First-principles data

amorphous InGaZnO4, In atom (neighbours O at 2.08, 2.09, 2.10, 2.20 and 2.32 Å; nearest metal In at 3.10 Å; 2.28 Å from the defect) at an O vacancy (charge +1; the missing O was bonded to 1 In, 2 Ga and 1 Zn; nearest metals Ga at 1.8 Å, Zn at 2.1 Å, In at 2.3 Å, Ga at 2.3 Å and Ga at 3.4 Å) | r2SCAN (remark: not checked against measurements; a learned potential made the glass; it may ionize in a larger cell; this method's Ga and In couplings were 30 to 70% too small in two measured radicals; the isotropic part lacks core polarization; this form is never the stable one in HSE06) | ¹¹⁵In Fermi contact hyperfine coupling 436 MHz | A_min(¹¹⁵In) (hyperfine principal value of smallest magnitude) 423 MHz | intermediate-magnitude principal value of the ¹¹⁵In hyperfine tensor 425 MHz | ¹¹⁵In hyperfine coupling tensor principal component (largest in magnitude) 460 MHz